DFT-PBEsol predicts that a freestanding sheet of GaSBr has a mean electron effective mass of 0.64 electron masses.
DFT-r2SCAN predicts that TiGeN₂O in Cc, monoclinic ([001], [100] shear strain component = +2.25%) has a mean electron effective mass of 2.12 electron masses.